First-principles data

Compound & Space group & System & Functional & Remark & Vacuum work function [eV] \\
\hline
InAu2Sb & P-6m2 & (11-20)-oriented surface, thickness t = 8.6 Å & DFT (PBEsol) & - & 4.52 \\
Sc4Pt2AuAg & R-3m & (11-20) surface, 7.0 Å film & hybrid DFT (HSE06) & - & 3.62 \\
Ba2Sr6Au & Fm-3m & (111)-oriented surface, thickness t = 21.1 Å & HSE03 & - & 2.52 \\
WRu4Al3 & I4/mmm & (100) surface, 6.4 Å film & r2SCAN+SOC & - & 4.88 \\
BaIrPdIn2 & P4/nmm & (100)-oriented surface, thickness t = 9.3 Å & DFT-LDA & - & 3.54 \\
CoMoP2 & P63/mmc & (11-20) surface, 8.2 Å film & DFT (PBEsol) & - & 4.76 \\
LaAt3 & - & Se substituting for At (2-fold site) in a sheet, substituted fraction x = 1/24 & DFT (r2SCAN) & doubtful & 5.72 \\
Au2Ga2Sn & P63/mmc & (0001)-oriented surface, thickness t = 19.1 Å & hybrid DFT (HSE06) & doubtful & 4.03 \\
WTiSi2 & Pmn21 & (100)-oriented surface, thickness t = 6.0 Å & DFT-LDA & - & 4.50 \\
Pt2Ag3 & R-3m & (10-11)-oriented surface, thickness t = 9.6 Å & optB88-vdW & - & 5.04 \\
Mg3CuAl3Ge2 & P-62m & (10-10)-oriented surface, thickness t = 11.6 Å & DFT (PBEsol) & - & 3.86 \\
VPd3 & Pm-3m & (111)-oriented surface, thickness t = 4.4 Å & r2SCAN+rVV10 & - & 4.89 \\
ZrMoSe4 & - & As substituting for Se (next to 2 Mo and 1 Zr) in a sheet, 1 in 24 & DFT (r2SCAN) & doubtful: a missing or small moment may come from starting with too little spin, or none & 5.50 \\
TaNiCu & P-6m2 & (11-20)-oriented surface, thickness t = 4.1 Å & WC & - & 4.62 \\
Ta2RuNiSi2 & R3m & (11-20) surface, 6.1 Å film & HISS & doubtful & 4.40 \\
Ti2Pt3Zn2 & R-3m & (10-11)-oriented surface, thickness t = 11.2 Å & OFR2 & - & 3.29 \\